V3Si in the amorphous state, melt-quenched, begun with parallel moments; PBEsol (remark: a learned potential made the glass); characteristic distance from Si to its nearest Si neighbour 2.76 Å; characteristic distance from Si to its nearest V neighbour 2.41 Å; characteristic distance from V to its nearest V neighbour 2.43 Å